{"formula": "Rb2PdH2", "sg": "I4/mmm", "xc": "derived from G₀W₀@HSE06", "widening of HSE06's gap by G0W0 [eV]": 0.75}
{"formula": "CsSn", "sg": "P42/nmc, tetragonal", "xc": "HSE", "theoretical least direct gap [eV]": 1.67}